DFT results

* aqueous [Pd(C2H3O2)2(H2O)2], square planar, singlet, ligand bound by 2 carboxyl O; ligand, in any protonation state: acetate: B3LYP-D4/C-PCM with 12 explicit outer waters mean bond length from Pd to the ligand's carboxyl O 2.030 Å, mean bond length from Pd to water 2.038 Å, number of hydrogen bonds donated to the outer waters 2, number of hydrogen bonds accepted from the outer waters 5